crystal	case	theory	remark	per-cell infrared absorption intensity for light polarized normal to the surface [km/mol]
OH-terminated α-cristobalite SiO$_{2}$(101) with 4.9 single Si-OH groups per nm²	band of the C-O stretch of CO bonded to Ru (the higher in wavenumber of 2 such; one mode per cell) at the reacting site after the step Ru(chd)(CO)3 → Ru(chd)(CO)2* + CO (chd = 1,3-cyclohexadiene), 1.6 nm² cell	rev-vdW-DF2	not checked against measurements; the product may have lower forms	81